Calculated properties

Formula  Symmetry  Theory  Remark  ΔH_mix relative to Sr₂Pd₃ZnGa₄ (P4̄m2) and Sr₂Pd₃ZnAl₄ (P4̄m2) [meV/atom]
Sr₂Pd₃ZnAlGa₃  Cm  BEEF-vdW  doubtful: it includes the strain energy of another functional's geometry  -0.398